Simulation summary

We ran DFT-r2SCAN on L12 FePt3 (Pm-3m) and found that its states at the Fermi level per eV per atom of its element (Fe 3d) is 0.43 and its states at the Fermi level per eV per atom of its element (Pt 5d) is 0.76. We ran DFT-r2SCAN on Ca2Ni4InSb3 (P-4m2) and found that its resistivity times mean free path along worst axis is 16.3 ×10⁻¹⁶ Ω m². When Al3 Ba1 Pd1 (I4mm, no. 107) is calculated with DFT-r2SCAN, the width of hyperbolic range is 0.00 eV and the mean interband ε2 from 800 to 2500 nm is 36. When Ba1 Ga2 Ir2 (I4/mmm, no. 139) is calculated with DFT-r2SCAN, the interband ε2 (3 eV) is 11 and the interband ε2 (5 eV) is 6.5. We ran r²SCAN+U on Y3Ga3Cr2O12 (Ia-3d) and found that its volume is 12 Å³ per atom. We ran DFT-r2SCAN on RhO2 (P42/mnm) and found that its field gradient Vzz (Rh) is -6.59 ×10²¹ V/m², its field gradient's asymmetry (Rh) is 0.10, its field gradient Vzz (O) is -8.86 ×10²¹ V/m², its field gradient's asymmetry (O) is 0.28, its quadrupole coupling size (O) is 5.49 MHz and its highest NQR line (O) is 1.62 MHz. We ran r²SCAN+U on Sr3Ti2TaO9 (P-3m1) and found that its mean Bader charge (Sr) is 1.63 e, its mean Bader charge (Ti) is 2.26 e, its mean Bader charge (Ta) is 2.91 e and its mean Bader charge (O) is -1.37 e. When La2 Mn3 P4 Rh1 (P4̄m2, no. 115) is calculated with DFT-r2SCAN (remark: metallic, and in good metals electrons carry most of the heat), the bulk over shear modulus is 2.36, the longitudinal sound speed is 4.49 km/s, the transverse sound speed is 2.34 km/s, the mean sound speed is 2.62 km/s, the Debye temperature is 296 K and the minimum lattice thermal conductivity is 0.74 W/(m K). When ordered Ba₀.₅Ca₀.₅Zn (Amm2, no. 38) is calculated with DFT-r2SCAN, the field gradient Vzz (Ba) is -2.73 ×10²¹ V/m², the field gradient's asymmetry (Ba) is 0.37, the quadrupole coupling size (Ba) is 15.6 MHz, the highest NQR line (Ba) is 7.97 MHz, the field gradient Vzz (Ca) is 1.62 ×10²¹ V/m² and the field gradient's asymmetry (Ca) is 0.71. When Al1 Sc2 Zn1 (Fm3̄m, no. 225) is calculated with DFT-r2SCAN, the volume is 19 Å³ per atom. When Ag1 Co4 Ti5 (P4/mmm, no. 123) is calculated with DFT-r2SCAN, the field gradient Vzz (Ag) is -3.48 ×10²¹ V/m² and the field gradient's asymmetry (Ag) is 0.00. We ran r²SCAN + SOC on Bi1 Cs1 O5 Sr2 (Immm, no. 71) and found that its valence spin splitting is 0.00 meV, its valence spin splitting coefficient α is 0.00 eV Å, its conduction spin splitting is 0.00 meV and its conduction spin splitting coefficient α is 0.00 eV Å. When Al1 N1 Sc1 Ti2 (P4/mmm, no. 123) is calculated with DFT-r2SCAN, the unscreened plasma energy of free electrons is 3.54 eV, the least unscreened plasma energy over polarisations is 3.36 eV, the lowest plasmon is 14.95 eV, the sunlight absorbed by an opaque piece is 50 %, the daylight through a 10 nm film is 22 % and the width of hyperbolic range is 0.00 eV. When Au1 S3 Sn1 Y1 (Pnma, no. 62) is calculated with DFT-r2SCAN, the mean Bader charge (Y) is 2.05 e, the mean Bader charge (Au) is -0.03 e, the mean Bader charge (Sn) is 1.15 e and the mean Bader charge (S) is -1.06 e. When AcMgIO6 (P312) is calculated with DFT-r2SCAN, the field gradient Vzz (Mg) is 0.75 ×10²¹ V/m², the field gradient's asymmetry (Mg) is 0.00, the quadrupole coupling size (Mg) is 3.59 MHz, the highest NQR line (Mg) is 1.08 MHz, the field gradient Vzz (Ac) is -27.3 ×10²¹ V/m² and the field gradient's asymmetry (Ac) is 0.00. We ran DFT-r2SCAN on Ge2 K1 O6 Y1 (C2/c, no. 15) and found that its distance to the next valence band is 0.00 eV. When Hf3TiBi2P2 (P3m1) is calculated with DFT-r2SCAN, the nearest neighbours (Ti–P) is 2.48 Å, the nearest neighbours (Hf–P) is 2.56 Å, the nearest neighbours (Ti–Bi) is 2.91 Å and the nearest neighbours (Hf–Bi) is 3.00 Å. When Hf1 Mo1 Ta2 (Immm, no. 71) is calculated with DFT-r2SCAN, the wavelength (dip in reflectance) is 500 nm and the reflectance (dip in reflectance) is 47 %. When Ba1 Ge1 Se4 Sr1 (P2₁/m, no. 11) is calculated with r²SCAN+rVV10, the electrons per atom (filled shells, Ba 5p) is 6.0, the band centre from the valence band top (filled shells, Ba 5p) is -12.78 eV, the electrons per atom (filled shells, Ge 4s) is 1.2, the band centre from the valence band top (filled shells, Ge 4s) is -9.63 eV, the electrons per atom (filled shells, Ge 4p) is 2.3 and the electrons per atom (filled shells, Se 4p) is 4.9. When Fe1 Ge2 Tb1 (P2₁/m, no. 11) is calculated with DFT-r2SCAN, the bulk modulus is 95 GPa. We ran DFT-r2SCAN on Ba2 In3 Pd2 (C2/m, no. 12) and found that its field gradient Vzz (Ba) is -15.0 ×10²¹ V/m², its field gradient's asymmetry (Ba) is 0.53, its quadrupole coupling size (Ba) is 85.5 MHz, its highest NQR line (Ba) is 44.7 MHz, its field gradient Vzz (Pd) is 7.88 ×10²¹ V/m² and its field gradient's asymmetry (Pd) is 0.32. When Ag1 B1 Ir1 (Fdd2, no. 43) is calculated with DFT-r2SCAN (remark: metallic, and in good metals electrons carry most of the heat), the bulk over shear modulus is 2.66, the longitudinal sound speed is 4.90 km/s, the transverse sound speed is 2.45 km/s, the mean sound speed is 2.75 km/s, the Debye temperature is 347 K and the minimum lattice thermal conductivity is 0.98 W/(m K). We ran DFT-r2SCAN on Au2AlBi (R-3m) and found that its states at the Fermi level per eV per atom of its element (Au 5d) is 0.075, its states at the Fermi level per eV per atom of its element (Al 3p) is 0.34, its states at the Fermi level per eV per atom of its element (Bi 6s) is 0.023 and its states at the Fermi level per eV per atom of its element (Bi 6p) is 0.56. When Ge2 Ir2 La1 Mg1 (P3̄m1, no. 164) is calculated with DFT-r2SCAN, the states at the Fermi level per eV per atom of its element (La 5d) is 0.61, the states at the Fermi level per eV per atom of its element (La 4f) is 0.091, the states at the Fermi level per eV per atom of its element (Ir 5d) is 0.68, the states at the Fermi level per eV per atom of its element (Ge 4s) is 0.038 and the states at the Fermi level per eV per atom of its element (Ge 4p) is 0.58.